{"compound": "trigonal ZrHfSe2Te2", "space_group": "P3m1", "method": "rVV10", "lattice constant a [Å]": 3.896, "lattice constant c [Å]": 26.08}
{"compound": "monoclinic CuHf2Ge", "space_group": "P2_1/m", "method": "BEEF-vdW", "density of states within about 0.2 eV of the Fermi level [states/eV per atom]": 0.788}
{"compound": "tetragonal BiCa", "space_group": "P4/mmm", "system": "(1 1 0) face, 5.2 Å film", "method": "HSE06", "remark": "doubtful: it includes the strain energy of another functional's geometry", "surface energy [J/m²]": 0.57}
{"compound": "orthorhombic Sc5PS4", "space_group": "Immm", "system": "(0 0 1) face, 9.1 Å film", "method": "HSE06", "remark": "doubtful: it includes the strain energy of another functional's geometry", "surface energy [J/m²]": 1.13}